First-principles data

Compound & System & Functional & Remark & Ti 2p3/2 binding energy shift relative to the substrate peak [eV] \\
\hline
(111) face of TiN with a full O adlayer, one-third H-capped, occupying the positions of the missing next N layer & surface Ti atom (bonded to 3 O, and to 3 F and Mo of the adsorbate; 1.0 Å above the adsorbate-free surface's top heavy atom) beside intact adsorbed MoF6, coverage 1.08 per nm² & RPBE ΔSCF on r2SCAN+rVV10 geometries & its lab check passed, but had no case like this; an idealized termination; may be in another magnetic state; a bond of the surface opens & 0.28 \\